Simulation summary

| Compound | Functional | Energy relative to the β-Sn phase [meV atom⁻¹] |
|---|---|---|
| Si | rSCAN | -425.7 |